Y6Zn4AlGa (space group C2/m) by PBEsol => density of states N(E) averaged over approximately E_F ± 0.4 eV 0.789 states/eV per atom
monoclinic Bi3In3Cd3SeS2 (space group Cm, no. 8) by BEEF-vdW => density of states N(E) averaged over approximately E_F ± 0.4 eV 0.121 states/eV per atom
tetragonal Fe2Mn2N (space group P4/mmm, no. 123) by HISS => density of states N(E) averaged over approximately E_F ± 0.4 eV 0.213 states/eV per atom, spin polarization around the Fermi energy -62.17 %, max. atomic spin moment m_s 3.723 μ_B
trigonal Al2TiSr3O9 (space group P-3m1, no. 164), +1% biaxial strain in the (0001) plane, other dimensions held by r2SCAN => density of states N(E) averaged over approximately E_F ± 0.4 eV 0.553 states/eV per atom, strain-induced change in total energy 2.934 meV atom⁻¹, half-trace of the in-plane stress tensor (compression negative) 4.020 GPa
monoclinic W2O2ClF5 (space group C2/m, no. 12) by rVV10 => density of states N(E) averaged over approximately E_F ± 0.4 eV 0.583 states/eV per atom, Hill-averaged shear modulus G_H 39.47 GPa, polycrystalline Young's modulus (Hill) 94.89 GPa, highest zone-center phonon frequency of the computed cell 786.1 cm⁻¹, Poisson's ratio (Hill) 0.202
tetragonal GaAlFe6Si4 (space group I4/mmm, no. 139), -1.5% uniaxial strain along [001] by rMGGAC => density of states N(E) averaged over approximately E_F ± 0.4 eV 0.530 states/eV per atom
Pd3CuAg2O6 (space group P2/m) by HISS => density of states N(E) averaged over approximately E_F ± 0.4 eV 0.228 states/eV per atom
W6AlGa2C3 (space group Cm) by r2SCAN => density of states N(E) averaged over approximately E_F ± 0.4 eV 0.567 states/eV per atom, mixing enthalpy with respect to R3m W2GaC and R3m W2AlC 3.230 meV atom⁻¹
trigonal V6GeSn5 (space group P3m1, no. 156) by r2SCAN (remark: doubtful) => density of states N(E) averaged over approximately E_F ± 0.4 eV 0.650 states/eV per atom, spin polarization around the Fermi energy -2.08 %, max. atomic spin moment m_s 2.491 μ_B
monoclinic Cu6PtIrRh4 (space group Cm, no. 8) by optB88-vdW => density of states N(E) averaged over approximately E_F ± 0.4 eV 1.105 states/eV per atom
monoclinic Ni3CaSr2Si6 (space group C2/m, no. 12) by MS-PBEl => density of states N(E) averaged over approximately E_F ± 0.4 eV 0.330 states/eV per atom
rhombohedral GeSi11C2 (space group R3m, no. 160), -2.4% uniaxial strain along [0001], other dimensions held by GFN1-xTB (tight binding) => density of states N(E) averaged over approximately E_F ± 0.4 eV 0.116 states/eV per atom